Simulation summary

When one additional C atom incorporated in an amorphous Ru₇₂B₂₈ matrix (in one cell, at the highest saddle of the easiest endless path, with nearby atoms Ru 1.89, Ru 1.90, Ru 2.05, Ru 2.13, Ru 2.31 Å away) is calculated with r²SCAN (remark: a learned potential made the glass; no mode is imaginary here, as the unstable one also moves the host), the lowest of the three C vibrational frequencies with host atoms fixed is 309 cm^-1, the vibrational wavenumber of C in the frozen host (intermediate of three modes) is 413 cm^-1 and the ω_max of the three C vibrational modes in the frozen-host approximation is 839 cm^-1.
When atomic C on the Si/Ti-terminated Ti5Si3(0001) surface (2.1 C atoms/nm², most stable site) is calculated with rev-vdW-DF2, the lowest of the three vibrational frequencies of C (host atoms fixed) is 239 cm^-1, the C local vibrational mode (LVM) frequency, middle of three, host frozen is 657 cm^-1 and the C vib. freq. (fixed host, max. of 3 modes) is 756 cm^-1.
We ran r²SCAN on one additional C atom incorporated in an amorphous Al₆₀Ti₄₀ matrix (in one cell, at the most stable site, with nearby atoms Al 2.04, Ti 2.06, Ti 2.06, Al 2.08, Ti 2.19, Ti 2.23 Å away) (remark: a learned potential made the glass) and found that its lowest of the three C vibrational frequencies with host atoms fixed is 489 cm^-1, its vibrational wavenumber of C in the frozen host (intermediate of three modes) is 566 cm^-1 and its ω_max of the three C vibrational modes in the frozen-host approximation is 611 cm^-1.